First-principles data

[r2SCAN] MAX-phase V2GaC: calculated band gap = 0.00 eV
[r2SCAN+rVV10 with HSE06 band edges] cubic CdTe(110) with an orthorhombic NdRhO3(001) overlayer (remark: 4f levels left out): valence offset (film less substrate) = -0.399 eV, conduction offset (film less substrate) = 0.572 eV
[r2SCAN+rVV10 with HSE06 band edges] α-Al(100) contact on B1 LiF(100) (remark: this method failed a lab check: a barrier's change between two metals on one substrate): electron barrier = 6.21 eV, hole barrier = 5.64 eV
[r2SCAN+rVV10] film of hexagonal WS2(0001) on wurtz-stannite AgCd2GaS4(110): work of separation = 0.245 J/m², shortest distance across = 3.13 Å, interface dipole = -0.103 eV
[r2SCAN+rVV10 with HSE06 band edges] orthorhombic Pt3Ge2(001) contact on orthorhombic Cu3AsS4(010) (remark: this method failed a lab check: a barrier's change between two metals on one substrate): electron barrier = 0.461 eV, hole barrier = 0.508 eV
[r2SCAN+rVV10 with HSE06 band edges] cubic Ge(100) with a tetragonal SmSF(001) overlayer, fit 3 (remark: 4f levels left out): valence offset (film less substrate) = -2.62 eV, conduction offset (film less substrate) = -1.25 eV
[r2SCAN+rVV10] film of cubic MgAu(110) on cubic ZrRh3(110): work of separation = 3.10 J/m², shortest distance across = 2.52 Å, contact potential = -0.244 eV
[r2SCAN+rVV10 with HSE06 band edges] I-42d AgGaS2(101) on F-43m ZnS(110): valence offset (film less substrate) = 0.0655 eV, conduction offset (film less substrate) = -1.07 eV
[r2SCAN+rVV10] film of tetragonal BaWO4(001) on orthorhombic Bi2TeO6(010): work of separation = 0.934 J/m², shortest distance across = 2.42 Å, interface dipole = -1.30 eV
[r2SCAN+rVV10] film of cubic GaAs(110) on orthorhombic SrSnO3(001): work of separation = 1.40 J/m², shortest distance across = 1.95 Å, interface dipole = 1.28 eV
[r2SCAN+rVV10 with HSE06 band edges] cubic HgF2(111) with an orthorhombic ScAlN2(010) [wurtzite (10-10)] overlayer: valence offset (film less substrate) = 1.86 eV, conduction offset (film less substrate) = 3.58 eV
[r2SCAN+rVV10] film of SiC(111)B [F-43m] on trigonal HfS2(0001): work of separation = 0.694 J/m², shortest distance across = 2.22 Å, interface dipole = -0.0587 eV